Calculated properties

N on O's site in amorphous InGaZnO4 of low density (4.75 g/cm³), at an O site originally bonded to Ga at 1.83 Å, In at 2.10 Å, In at 2.21 Å by HSE06 (remark: a learned potential made the glass; not checked against measurements, and a related check on crystals missed; a single hole may be bound too weakly; one site in one model) → effective correlation energy U_eff 1.17 eV
dried amorphous SiO2, with strained, exposed Si and 1.4 free OH per nm², O atom (bonded to C, and to Si of the surface) of intact adsorbed MeCHO, coverage 0.69 per nm² by r2SCAN ΔSCF on r2SCAN+rVV10 geometries (remark: not checked against measurements; one small patch, and a learned potential made the glass; the surface is metastable, as it has a lower form; at best metastable, as a reacted form is lower) → initial-state part of the O 1s shift (relative to O bonded to C in gaseous MeCHO) 3.48 eV